According to r2SCAN+rVV10, Ge1 Mg1 Na2 Te4 in I-42m has a ρ of 3.83 g/cm³, an energy above the lowest-energy combination of other phases of 126 meV/atom and an atomisation energy per atom of 2.90 eV/atom.
According to HSE06 (on a learned potential's structures, which DFT didn't relax again where its forces were small, with any size correction from that potential's own relaxations, and in HSE06's lattice), double perovskite LiLa2RuO6 (ion: Cu, by: interstitial, directions: 1) has a HSE06-calculated migration energy Em of Cu_i along the easiest route of 1.18 eV.
At the NEVPT2 level, Ca4 O5 Zn1 in R-3m (ion: Ni2+, site: Ca) shows a position of the ³T_2(³F) band of Ni²⁺ of 0.88 eV, a Ni²⁺ ³T_1(F) absorption band energy of 1.51 eV and a Ni²⁺ ³A_2 → ³T_1(P) transition energy of 3.13 eV.
At the DFT-r2SCAN level, B7 C1 Mn2 Y2 in Pmc21 shows a ρ of 5.42 g/cm³, an energy above the lowest-energy combination of other phases of 55 meV/atom, an atomisation energy per atom of 6.03 eV/atom and a DOS(EF) of 0.16 per eV per atom.